First-principles data

At the r2SCAN meta-GGA level, strontium carbonate in P2₁/m shows an α_e of 5.25, an electron polaron stabilization energy of 276 meV, a hole–LO-phonon Fröhlich coupling α_h of 6.84 and a mean polar LO phonon energy of 49 meV.

At the r2SCAN meta-GGA level, lithium disilicate in Pbcn shows an α_e of 1.95, an electron polaron stabilization energy of 190 meV, an electron effective mass including polaronic renormalisation of 0.80 m_0 and a mean polar LO phonon energy of 95 meV.

At the r2SCAN meta-GGA level, MgScGaO₄ (magnesium scandium gallium oxide) in Imma shows an α_e of 1.58, an electron polaron stabilization energy of 135 meV, an electron effective mass including polaronic renormalisation of 0.61 m_0, a hole–LO-phonon Fröhlich coupling α_h of 3.93, a polaronic binding energy of a hole of 348 meV and a mean polar LO phonon energy of 84 meV.

According to r2SCAN meta-GGA, tin tetraborate in Pmn2₁ has an α_e of 2.98, an electron polaron stabilization energy of 182 meV, an electron effective mass including polaronic renormalisation of 1.2 m_0, a hole–LO-phonon Fröhlich coupling α_h of 4.66, a polaronic binding energy of a hole of 293 meV and an effective mass of the hole polaron of 5.4 m_0.

According to r2SCAN meta-GGA, BaMgF4 in Cmc21 has an α_e of 5.05, an electron polaron stabilization energy of 212 meV, an electron effective mass including polaronic renormalisation of 2.2 m_0 and a mean polar LO phonon energy of 39 meV.

According to r2SCAN meta-GGA, sodium strontium orthoborate in P2₁/c has an α_e of 3.14, an electron polaron stabilization energy of 170 meV, an electron effective mass including polaronic renormalisation of 1.1 m_0 and a mean polar LO phonon energy of 51 meV.

According to r2SCAN meta-GGA, Cd₂(SO₄)(OH)₂ in C2/c has an α_e of 2.66, an electron polaron stabilization energy of 122 meV, an electron effective mass including polaronic renormalisation of 0.73 m_0, a hole–LO-phonon Fröhlich coupling α_h of 5.60 and a mean polar LO phonon energy of 44 meV.

According to r2SCAN meta-GGA, wurtzite lithium bromide in P6₃mc has an α_e of 1.77, an electron polaron stabilization energy of 85 meV, an electron effective mass including polaronic renormalisation of 0.58 m_0, a hole–LO-phonon Fröhlich coupling α_h of 3.78, a polaronic binding energy of a hole of 187 meV and a mean polar LO phonon energy of 47 meV.

At the r²SCAN+rVV10 and r²SCAN level, Cd4Te3S in Pmn21 shows an α_e of 0.360, an electron polaron stabilization energy of 8.6 meV, an electron effective mass including polaronic renormalisation of 0.11 m_0, a hole–LO-phonon Fröhlich coupling α_h of 0.853, a polaronic binding energy of a hole of 20 meV and a mean polar LO phonon energy of 24 meV.

According to r2SCAN meta-GGA, lithium scandium pyrophosphate in P2₁ has an α_e of 6.58, a hole–LO-phonon Fröhlich coupling α_h of 9.22 and a mean polar LO phonon energy of 82 meV.